{"formula": "CrBe16Sn7Ge8As32", "sg": "P-4", "xc": "r2SCAN", "E_f [eV atom⁻¹]": -0.2}
{"formula": "Na6CuGe2", "sg": "R-3m", "xc": "r2SCAN", "E_f [eV atom⁻¹]": -0.1}
{"formula": "Sc3AlO6", "sg": "R-3", "xc": "HSE06", "magnetic moment [μB per atom]": 0.0}
{"formula": "Zr6N", "sg": "P-3m1", "case": "(01-13)-oriented surface", "xc": "r2SCAN", "surface formation energy [J/m^2]": 1.7}